Simulation summary

clean β-Si$_3$N$_4$(10-10) surface, F atom (bonded to H, and to Si of the surface) of intact adsorbed HF, coverage 0.76 per nm² by r2SCAN ΔSCF on r2SCAN+rVV10 geometries (remark: not checked against measurements; at best metastable, as a reacted form is lower) -> F 1s CLS in the initial-state approximation, relative to F bonded to H in isolated HF molecules 4.22 eV
CHOH adsorbed on the Rh(111) surface precovered with 9.9 × 10^14 F atoms/cm², 1.01 nm² cell by r2SCAN+rVV10//rev-vdW-DF2 (remark: the same calculation in rev-vdW-DF2 missed its lab check on clean surfaces; the slab's lower magnetic state isn't used) -> E$_f$ [CH$_4$(g)/H$_2$O(g)/H$_2$(g) reference] 0.65 eV, shift in adsorption energy vs. the clean surface (positive if weaker) -0.62 eV